Computed values

Within PBEsol ΔSCF on r2SCAN+rVV10 geometries, a surface Hf atom (bonded to 6 O, and to Cl of the adsorbate; 1.5 Å below the adsorbate-free surface's top heavy atom; one of 2 alike) beside reacted Si(nPr)Cl3 (split into C3H7Cl2Si (on Hf and O) and Cl (on Hf)) on monoclinic HfO2(-111) hydroxylated to 2.3 bridged and 2.3 terminal OH groups/nm² (coverage 0.76 × 10¹⁴ cm⁻²) (remark: its lab check passed, but had no case like this; other products may be lower; less sure for a transition metal in a compound) is found to have a Hf 4f7/2 chemical shift referenced to the substrate's own Hf 4f7/2 line of 0.08 eV.